First-principles data

formula, case, method, remark, result
amorphous In-Zn oxide (In:Zn = 5:1), "In atom (bonded to 6 O; 3.01 Å from the defect) at interstitial H (charge -1; as H on metal; nearest metals In at 1.9 Å, In at 1.9 Å, In at 2.3 Å, In at 3.0 Å and Zn at 3.6 Å)", DFT (r2SCAN), "not checked against measurements; a learned potential made the glass; usually not the lowest form at this charge; without the cell's charged background, about 0.2 eV higher per unit of positive charge; with the core hole its sign may differ", initial-state In 1s core-level binding energy shift relative to the In average in the defect-free film -0.59 eV; initial-state In 1s core-level binding energy shift relative to the same atom in the defect-free structure 0.05 eV
α-cristobalite SiO2(101) with 4.9 single silanols per nm², "reaction O-SiH2Me* + O3 → O-SiH2(OOOMe)* (oxidant's insertion; following O-H* + SiH3Me → O-SiH2Me* + H2; the grafted Si is bonded to one O of the surface), 1.63 nm² cell", rev-vdW-DF2//r²SCAN+rVV10, not checked against measurements, E_ads before reaction (negative = bound) -0.25 eV; reaction energy from separated reactants to product -2.75 eV